crystal	space group	system	functional	result
TiMoSi2	Pmm2	(001)-plane biaxial strain: -1.5%	DFT (r2SCAN)	a-axis length 3.070 Å; b-axis lattice constant 3.943 Å; lattice constant c 4.745 Å; density 5.782 g/cm^3; mean nearest-neighbour distance 2.586 Å; smallest first-neighbour distance of molybdenum 2.582 Å
Pb3PdVO6	R-3c	-	PBE+U	largest single-site spin moment (m_max) 1.550 μB